First-principles data

Compound & Symmetry & Case & Functional & Remark & Result \\
\hline
B1 lead telluride & - & biaxially strained by +2% in the (001) plane, cell otherwise fixed & PBEsol & - & E(ε) − E(0) 9.987 meV per atom; average in-plane stress (tensile positive) 2.269 GPa \\
Fe4Co & Fmmm & +1.5% uniaxial strain along [100] & PET-OMat-S (machine-learned potential) & - & E(ε) − E(0) 1.145 meV per atom; uniaxial stress σ (positive in tension) 2.096 GPa \\
ordered Ge$_{1.5}$Si$_{1.5}$N$_4$ & Pm, no. 6 & +3% strain along [100], no Poisson relaxation & CHGNet 0.3.0 (machine-learned potential) & - & E(ε) − E(0) 7.861 meV per atom; uniaxial stress σ (positive in tension) 7.130 GPa \\
NaLaTi2O6 & P4/mmm & +2.4% uniaxial strain along [010], other dimensions held & PBEsol & - & E(ε) − E(0) 5.786 meV per atom; uniaxial stress σ (positive in tension) 6.850 GPa \\
Cs$_2$NbO$_6$Ta & Pmm2, no. 25 & under biaxial strain of -2.4% in the (001) plane & WC & - & E(ε) − E(0) 11.53 meV per atom; average in-plane stress (tensile positive) -4.420 GPa \\
GeSiN2O & Cc & +1.5% biaxial strain in the (001) plane, other dimensions held & MACE-MPA-0 (machine-learned potential) & - & E(ε) − E(0) 4.595 meV per atom; average in-plane stress (tensile positive) 3.692 GPa \\
LaRu$_3$Si$_2$ & P6/mmm, no. 191 & under biaxial strain of +3% in the (0001) plane & PBEsol & doubtful & E(ε) − E(0) 7.638 meV per atom; average in-plane stress (tensile positive) 2.064 GPa \\
AgCoCu$_6$ & P4/mmm, no. 123 & under biaxial strain of -1% in the (001) plane & SevenNet-0 (machine-learned potential) & - & E(ε) − E(0) 0.813 meV per atom; average in-plane stress (tensile positive) -1.062 GPa \\
ordered HgSe$_{0.4}$Te$_{0.6}$ & C2, no. 5 & under biaxial strain of -1.5% in the (001) plane & LDA & - & E(ε) − E(0) 2.042 meV per atom; average in-plane stress (tensile positive) -0.740 GPa \\
CaF2 & P42/mnm & +2.4% biaxial strain in the (001) plane & r2SCAN & - & E(ε) − E(0) 4.790 meV per atom; average in-plane stress (tensile positive) 2.390 GPa \\
B2 RuTi & - & under biaxial strain of +0.8% in the (110) plane & SevenNet-l3i5 (machine-learned potential) & - & E(ε) − E(0) 1.641 meV per atom; average in-plane stress (tensile positive) 2.222 GPa \\
hexagonal AlGaIn2O6 & P-6m2, no. 187 & +1.5% shear, axes [0001] and [11-20] & MACE-MPA-0 (machine-learned potential) & - & E(ε) − E(0) 0.814 meV per atom; shearing stress (τ) 1.493 GPa \\
NaMnO$_2$ (sodium manganese dioxide) & P$\bar{1}$, no. 2 & under uniaxial strain of +0.5% in the [001] direction & PBE+U & doubtful: it includes the strain energy of another functional's geometry & E(ε) − E(0) -0.226 meV per atom \\
Hf2S2SeTe & P3m1 & +2.4% biaxial strain in the (0001) plane & rev-vdW-DF2 & - & E(ε) − E(0) 12.64 meV per atom; average in-plane stress (tensile positive) 3.370 GPa \\
8H-zinc sulfide & - & under uniaxial strain of -0.75% in the [0001] direction & SevenNet-0 (machine-learned potential) & - & E(ε) − E(0) 0.372 meV per atom; uniaxial stress σ (positive in tension) -0.779 GPa \\
Mo$_4$TaTi & P2/m, no. 10 & under biaxial strain of +0.75% in the (001) plane & PET-OMAD-S (machine-learned potential) & - & E(ε) − E(0) 1.521 meV per atom; average in-plane stress (tensile positive) 2.127 GPa \\
ordered In$_{0.5}$Ga$_{0.5}$Te & I222, no. 23 & under biaxial strain of +1% in the (010) plane & PBE & - & E(ε) − E(0) 0.716 meV per atom; average in-plane stress (tensile positive) 0.399 GPa \\
cubic perovskite cesium magnesium fluoride & - & under uniaxial strain of +3% in the [111] direction & MACE-MPA-0 (machine-learned potential) & - & E(ε) − E(0) 4.507 meV per atom; uniaxial stress σ (positive in tension) 3.122 GPa \\
CHf$_3$N$_2$ & P$\bar{3}$m1, no. 164 & under uniaxial strain of -2% in the [0001] direction & PET-OMat-S (machine-learned potential) & - & E(ε) − E(0) 5.335 meV per atom; uniaxial stress σ (positive in tension) -7.112 GPa \\
AuGaSc & P6$_3$mc, no. 186 & under biaxial strain of +0.8% in the (0001) plane & PET-MAD-S 1.6 (machine-learned potential) & - & E(ε) − E(0) 1.342 meV per atom; average in-plane stress (tensile positive) 1.441 GPa \\
NbS$_8$Sb$_2$Ta & - & isolated sheet, under an in-plane biaxial strain of +0.5% & PET-OMAD-S (machine-learned potential) & - & E(ε) − E(0) 0.453 meV per atom; mean in-plane 2D stress (positive = tensile) 0.374 N/m \\
AlGaHfMoO$_8$ & Cm, no. 8 & under biaxial strain of -1.2% in the (010) plane & PBEsol & - & E(ε) − E(0) 4.086 meV per atom; average in-plane stress (tensile positive) -4.247 GPa \\
zinc-blende GaN & F-43m & +1.5% uniaxial strain along [111] & PET-MAD-S 1.6 (machine-learned potential) & - & E(ε) − E(0) 2.952 meV per atom; uniaxial stress σ (positive in tension) 5.521 GPa \\
YLaCl6 & P-6 & +3% biaxial strain in the (0001) plane, other dimensions held & PET-OMat-S+D3(BJ) (machine-learned potential) & - & E(ε) − E(0) 9.239 meV per atom; average in-plane stress (tensile positive) 1.847 GPa \\
indium antimonide-I & - & under uniaxial strain of +1% in the [001] direction & PET-OMat-S (machine-learned potential) & - & E(ε) − E(0) 0.353 meV per atom; uniaxial stress σ (positive in tension) 0.278 GPa \\
O$_6$Sb$_2$Sn & R3, no. 146 & under uniaxial strain of +1.5% in the [11$\bar{2}$0] direction & PBE+D3(BJ) & - & E(ε) − E(0) 0.169 meV per atom; uniaxial stress σ (positive in tension) 0.243 GPa \\
RbLaAu4O8 & I-4 & -3.6% biaxial strain in the (001) plane, other dimensions held & PBEsol & - & E(ε) − E(0) 27.75 meV per atom; average in-plane stress (tensile positive) -8.859 GPa \\
Sn5SiGe6 & P3m1 & +2% biaxial strain in the (11-20) plane & PET-OMat-S (machine-learned potential) & - & E(ε) − E(0) 6.737 meV per atom; average in-plane stress (tensile positive) 1.851 GPa \\
GeIr$_3$PtSi$_3$ & Pm, no. 6 & +2.4% strain along [010], no Poisson relaxation & MACE-MPA-0 (machine-learned potential) & - & E(ε) − E(0) 6.420 meV per atom; uniaxial stress σ (positive in tension) 5.613 GPa \\
wurtzite Si$_{0.5}$Ge$_{0.5}$ & - & under biaxial strain of -2.4% in the (11$\bar{2}$0) plane & LAK & - & E(ε) − E(0) 16.35 meV per atom; average in-plane stress (tensile positive) -5.133 GPa \\
Hg$_6$SeTe$_6$Zn & R3m, no. 160 & under uniaxial strain of +1% in the [0001] direction & optB88-vdW & - & E(ε) − E(0) 0.566 meV per atom; uniaxial stress σ (positive in tension) 0.542 GPa \\
BiSbSe3 & - & sheet, +0.75% biaxial strain in its plane & PBEsol & - & E(ε) − E(0) 0.822 meV per atom; mean in-plane 2D stress (positive = tensile) 0.646 N/m \\